Simulation summary

formula, space group, functional, remark, mean electron effective mass [electron masses]
cubic I6 K3 La1, No. 225, r²SCAN, doubtful, 8.76
triclinic Ge3 N16 Si9, No. 1, WC, doubtful, 0.98